Simulation summary

## Ge(111), with one H on each top Ge atom, etch step (*Ge)GeH2(OH) + H2O(g) → *GeH + GeH2(OH)2(g) (H2O breaking the last Ge-Ge back bond), 1.25 nm² cell
transition-state theory on r2SCAN+rVV10 results
remark: this method missed its lab check on barriers
common logarithm of the rate in s⁻¹ per empty site for crossing the barrier from the gas at 1 Torr and 25 °C: -19.0
common logarithm of the rate in s⁻¹ per empty site for crossing the barrier from the gas at 1 Torr and 250 °C: -9.9
common logarithm of the rate in s⁻¹ per empty site for crossing the barrier from the gas at 1 Torr and 600 °C: -4.9
log₁₀[k(25 °C)/s⁻¹] for reaction from the adsorbed complex: -14.9
log₁₀[k(250 °C)/s⁻¹] for reaction from the adsorbed complex: -3.7
log₁₀[k(600 °C)/s⁻¹] for reaction from the adsorbed complex: 2.2

## amorphous SiO₂ surface with an F coverage of 4.1 nm⁻², etch step (*O)SiF3 + Cl(g) → *O• + SiClF3(g) (Cl• breaking the last Si-O back bond, from the Si side; once the site has reacted with 1 HF), initial bond lengths at one Si site: Si–F 1.56, 1.56, 1.57 Å, Si–O 1.60 Å, cell area 1.45 nm²
transition-state theory on RPBE//r2SCAN+rVV10 results
remark: r2SCAN+rVV10 missed its lab check on barriers; one patch of a glass that a learned potential made; one site of one small amorphous model; semilocal DFT tends to lower or remove radicals' barriers; the surface is metastable, as it has a lower form; without the halogen atom's spin-orbit coupling
log10 of the pseudo-first-order rate constant in s⁻¹ per free site, from the gas at 1 Torr and 25 °C: -12.7
log10 of the pseudo-first-order rate constant in s⁻¹ per free site, from the gas at 1 Torr and 250 °C: -5.6
log10 of the pseudo-first-order rate constant in s⁻¹ per free site, from the gas at 1 Torr and 600 °C: -1.7

## H-terminated Si(110) except at the reaction site, reaction SiH3Cl(g) → SiH3* + Cl* (dissociative adsorption) at two top atoms that face each other across a trough (bare Si and bare Si), 1.25 nm² slab cell
transition-state theory on RPBE//r2SCAN+rVV10 results
remark: r2SCAN+rVV10 missed its lab check on barriers
lg(r/s⁻¹) per free surface site, gas → TS, 1 Torr, 400 °C: -3.3
lg(r/s⁻¹) per free surface site, gas → TS, 1 Torr, 600 °C: -1.8
lg(r/s⁻¹) per free surface site, gas → TS, 1 Torr, 800 °C: -0.9
lg(r/s⁻¹) per free surface site, gas → TS, 1 Torr, 1000 °C: -0.2

## OH/NH-terminated β-Si₃N₄(0001) (6.0 OH/nm², 6.0 NH/nm²), etch step (*N)SiF3 + HF(g) → *NH + SiF4(g) (HF breaking the last Si-N back bond, with a neighbouring group of the surface as the proton's relay; once the site has reacted with 2 HF), periodic slab with a lateral area of 1.50 nm²
transition-state theory on HSE06-D3(BJ)//r2SCAN+rVV10 with a CCSD(T) cluster correction results
remark: r2SCAN+rVV10 missed its lab check on barriers; a lower path may exist; the surface is metastable, as it has a lower form
common logarithm of the rate in s⁻¹ per empty site for crossing the barrier from the gas at 1 Torr and 25 °C: -27.0
common logarithm of the rate in s⁻¹ per empty site for crossing the barrier from the gas at 1 Torr and 250 °C: -14.5
common logarithm of the rate in s⁻¹ per empty site for crossing the barrier from the gas at 1 Torr and 600 °C: -7.9
log₁₀[k(25 °C)/s⁻¹] for reaction from the adsorbed complex: -25.1
log₁₀[k(250 °C)/s⁻¹] for reaction from the adsorbed complex: -9.1
log₁₀[k(600 °C)/s⁻¹] for reaction from the adsorbed complex: -0.7